Computed values

Within rev-vdW-DF2//r2SCAN+rVV10, HNMe2 adsorbed on α-cristobalite SiO2(101) with 4.9 Si-CH3 per nm² (coverage 0.61 per nm², intact) (remark: not checked against measurements) is found to have an adsorption energy, negative when adsorption is favourable of -0.34 eV.

Zr₅InPb₃ [P6₃/mcm] (r2SCAN structure) was studied in LAK, where its specific Sharvin conductance, (0001) plane equals 0.406 ×10¹⁵ S/m², its specific Sharvin conductance, (101̄0) plane equals 0.221 ×10¹⁵ S/m², its specific Sharvin conductance, (112̄0) plane equals 0.223 ×10¹⁵ S/m² and its specific Sharvin conductance, (101̄1) plane equals 0.363 ×10¹⁵ S/m².

the first transition state in the aqueous cleavage of the Si-O bond of Si(OH)2-O in the ring Si(OH)2O(Si(OH)2O)2 (a cluster model of strained SiO2) by OH⁻ (3 further explicit waters, etchant at 1 mol/L, associative path; at this point: Si-O forms and 2 H transfers) was studied in B3LYP-D4/C-PCM, where its length of the Si–O bond to the leaving group equals 1.754 Å, its magnitude of the imaginary frequency ν‡ equals 963 cm^-1, its bond-forming Si–O distance equals 1.869 Å and its bond angle between the attacking and departing groups equals 178 deg.

Tricarbonyl(trimethylenemethane)ruthenium adsorbed on a full inhibitor layer of acetylacetone (enol) (bound by Hacac + NH2* → C5H7O2* + NH3; 3.4 per nm²), less one molecule per cell, on amorphous Si₃N₄ with 4.3×10¹⁴ cm⁻² NH₂ and 4.3×10¹⁴ cm⁻² NH (1.16 nm² cell) was studied in transition-state theory on ωB97M-V//r2SCAN+rVV10 (remark: not checked against measurements; one patch of a glass that a learned potential made; the slab has a lower form; with estimated vibrations), where its k_B T² d ln k_des/dT for molecular desorption at 250 °C equals 0.59 eV, its log10 k_des (k_des in s⁻¹) for desorption of the intact molecule at 150 °C equals 10.5, its log10 k_des (k_des in s⁻¹) for desorption of the intact molecule at 250 °C equals 11.8 and its log10 k_des (k_des in s⁻¹) for desorption of the intact molecule at 350 °C equals 12.7.

Within RPBE, RuAl [Pm3̄m] (in tension along [110], other stresses relaxed) (remark: not checked against measurements; in r2SCAN an instability sets in before the peak) is found to have an engineering strain corresponding to the ideal tensile strength of 25 %.

Within DFT (r2SCAN), an In atom (neighbours O at 2.05, 2.07, 2.17, 2.23 and 2.29 Å; nearest metal Zn at 3.08 Å; 2.73 Å from the defect) at interstitial H (charge +1; as a hydroxyl; nearest metals Zn at 2.4 Å, In at 2.5 Å, In at 2.6 Å, In at 2.7 Å and In at 2.7 Å) in amorphous In-Ga-Zn oxide (In:Ga:Zn = 4:1:1) (remark: not checked against measurements; a learned potential made the glass; without the cell's charged background, about 0.2 eV higher per unit of positive charge; with the core hole its sign may differ) is found to have an initial-state In 1s binding energy relative to the average for indium in the defect-free film of 0.05 eV and an initial-state indium 1s core-electron binding energy minus that of the same atom without the defect of 0.17 eV.

Within DFT (r2SCAN), a free-standing 1.21 nm thick (100) film of NbAs [I41md] (7 atomic layers) (remark: magnetic here, unlike the bulk, perhaps spuriously; functionals differ widely on its moments) is found to have a g(E_F), electronic density of states per atom at the Fermi level of 0.339 states/(eV atom).

Nᵢ in Co [P6₃/mmc] (ferromagnetic, under 1 bar each of NH3 and H2, if no compound forms) was studied in RPBE (remark: this method missed its lab check on heats of solution), where its log₁₀ solubility of N (N/host atomic ratio) at 100 °C equals -17.6, its log₁₀ solubility of N (N/host atomic ratio) at 400 °C equals -9.2 and its log₁₀ solubility of N (N/host atomic ratio) at 800 °C equals -5.1.